* Sn4S7Se [R3m]: PET-OMAD-S+D3(BJ) (machine-learned potential) formation energy from the elements -0.6 eV atom⁻¹
* zinc-blende germanium carbide [#216]: DFT-PBEsol formation energy from the elements 0.4 eV atom⁻¹
* niobium tungsten molybdenum sulfide NbW$_2$MoS$_8$ [#156]: rev-vdW-DF2 formation energy from the elements -1.0 eV atom⁻¹
* erbium cobalt germanide Er$_2$CoGe$_2$ [#12]: DFT-PBE formation energy from the elements -0.8 eV atom⁻¹
* gallium arsenide Ga$_6$As [#166]: PET-OMAD-S (machine-learned potential) formation energy from the elements 0.0 eV atom⁻¹
* lead indium oxide Pb$_3$In$_2$O$_6$ [#139]: AM05 (remark: doubtful: it includes the strain energy of another functional's geometry) formation energy from the elements -1.1 eV atom⁻¹
* niobium zirconium silicide NbZr$_3$Si$_4$ [#47]: SCAN (remark: doubtful: it includes the strain energy of another functional's geometry) formation energy from the elements -0.5 eV atom⁻¹
* lead gallium oxide PbGa$_2$O$_4$ [#9]: MACE-MPA-0 (machine-learned potential) formation energy from the elements -1.8 eV atom⁻¹
* InGaPSb [R3m]: PET-OMat-S (machine-learned potential) formation energy from the elements -0.2 eV atom⁻¹
* CuPbAlAs2 [Pmmm]: DFT-PBE formation energy from the elements 0.2 eV atom⁻¹
* SnCO4 [C2/m]: MACE-MPA-0 (machine-learned potential) formation energy from the elements -1.2 eV atom⁻¹
* tantalum selenide Ta$_2$Se$_5$ [#65]: DFT (r2SCAN) formation energy from the elements -0.5 eV atom⁻¹